Simulation summary

According to r2SCAN+rVV10, a film of ZrRh3(100) on AgInTe2(001) (remark: this method failed a lab check: work of separation) has an interface separation energy of 2.70 J/m^2.
According to r2SCAN+rVV10 with HSE06 band edges, ZrN(100)/SrSi6N8(100) (remark: this method failed a lab check: a barrier's change between two metals on one substrate) has a barrier height ΦBn of 1.22 eV and a barrier height ΦBp of 3.22 eV.
At the r2SCAN+rVV10 level, Rh(111) on Sr-ended SrVO3(001) (cubic perovskite structure) (remark: this method failed its lab check) shows a work of interfacial separation per unit area of 1.39 J/m^2, a work of adhesion Wad (at most 2γ_metal) of 1.39 J/m^2 and a contact angle θ of 119 degrees.
At the DFT-r2SCAN level, TaSi2 on N-terminated diamond(001) shows an interfacial energy γ of 3.62 J/m^2.
According to r2SCAN+rVV10, a film of Au(100) on Ba2CaWO6(001) (remark: this method failed a lab check: work of separation) has an interface separation energy of 0.98 J/m^2.
According to r2SCAN+rVV10 with dielectric-dependent hybrid r2SCAN band edges, I-42d ZnSnSb2(110) on I-42d AgGaTe2(110) (remark: not checked against measurements) has a valence-band offset (film minus the substrate) of 0.60 eV and a conduction-band offset (film minus the substrate) of -0.24 eV.
According to r2SCAN+rVV10, a film of TbZn(100) on ZnCO3(10-14) has a d_min (film–substrate) of 2.25 angstrom and an interface dipole barrier of -0.63 eV.
According to r2SCAN+rVV10, a film of CdZnTe2(001) [zincblende (100)] on InBr(010) has an interface separation energy of 0.32 J/m^2, a d_min (film–substrate) of 2.67 angstrom and an interface dipole barrier of 0.73 eV.
At the r2SCAN+rVV10 level, a film of Ti2AlC(0001) on GeS(100) (remark: this method failed a lab check: work of separation) shows an interface separation energy of 3.06 J/m^2.
At the a dielectric-dependent hybrid with spin–orbit coupling level, the KNbO3/Ba0.5Pb0.5Hf0.75Ti0.25O3 heterojunction (substrate: KNbO3(001)) shows a valence-band offset (first layer minus the second layer) of -0.643 eV, a computed band gap Eg of the first layer of 2.889 eV and a computed band gap Eg of the second layer of 3.674 eV.
According to r2SCAN+rVV10, P41212 Ti5Si4(001) on Ia-3 AgSbF6(100) (remark: this method failed a lab check: work of separation) has an interface separation energy of 2.85 J/m^2.
According to r2SCAN with HSE06 band edges, a-HfO2 with a crystalline V3TiN4 overlayer (remark: a learned potential made the glass; doubtful) has a barrier height ΦBp of 4.018 eV.